Calculated properties

## Eu$_3$SbO$_6$ in #148
DFT-r2SCAN results
Sb 5p orbital occupancy per atom: 1.1
band center ε_5p − E$_F$ of occupied Sb states: -6.99 eV
O 2p orbital occupancy per atom: 4.9
band center ε_2p − E$_F$ of occupied O states: -4.73 eV

## Ti$_4$AsN$_2$S in #187
DFT-r2SCAN results
G-modulus: 129 GPa
Young's modulus E: 316 GPa
Poisson's ratio ν: 0.23
calculated density: 5.43 g cm⁻³
bulk modulus under hydrostatic loading: 192 GPa
A$_U$: 0.09

## RbAgI$_2$ in #63
r²SCAN+rVV10 results
principal component of the electric field gradient at the rubidium site: -1.26 ×10²¹ V/m²
EFG asymmetry parameter η at the Rb site: 0.81
Rb NQCC (absolute value): 4.06 MHz
highest NQR transition frequency for Rb: 2.24 MHz
principal component of the electric field gradient at the silver site: 3.26 ×10²¹ V/m²
EFG asymmetry parameter η at the Ag site: 0.88

## TbRu2P2 in I4/mmm
DFT-r2SCAN results
elastic stiffness constant C$_{11}$: 348 GPa
elastic stiffness constant C$_{12}$: 135 GPa
elastic stiffness constant C$_{13}$: 96.4 GPa
elastic stiffness constant C$_{33}$: 242 GPa
elastic stiffness constant C$_{44}$: 96.4 GPa
elastic stiffness constant C$_{66}$: 159 GPa

## NdNi2Sn2 in P4/nmm
DFT-r2SCAN results
Sn 5p orbital occupancy per atom: 2.9
band center ε_5p − E$_F$ of occupied Sn states: -3.05 eV

## Mg$_3$PtAl$_3$Si$_2$ in #189
DFT-r2SCAN results
G-modulus: 51.8 GPa
Young's modulus E: 131 GPa
Poisson's ratio ν: 0.27
calculated density: 4.36 g cm⁻³
bulk modulus under hydrostatic loading: 94.1 GPa
A$_U$: 0.02

## Bi$_2$Cu$_2$ScO$_4$S$_2$ in #139
r²SCAN+rVV10 results
incompressibility: 87 GPa

## Cs$_2$WSe$_4$ in #62
DFT-HSE06 results
computed direct band gap: 2.26 eV
computed band gap with SOC: 2.23 eV
computed spin-orbit-corrected direct band-gap energy: 2.23 eV